Calculated properties

We ran r2SCAN meta-GGA on hafnium metal [No. 194] and found that its calculated E_g (with SOC) is 0.00 eV. Experimentally, Hf (phase not stated) has a band gap of 0 eV (a metal, no gap).